Calculated properties

## Au₃Cd in I4/mmm
DFT-r2SCAN results
ρ: 16.19 g/cc
decomposition energy (negative if stable): -9 meV per atom
cohesion energy: 2.99 eV atom⁻¹
total DOS at the Fermi energy: 0.24 per eV per atom

## BaMnSbF in P4/nmm
DFT-r2SCAN results
ρ: 5.60 g/cc
decomposition energy (negative if stable): -51 meV per atom
cohesion energy: 4.26 eV atom⁻¹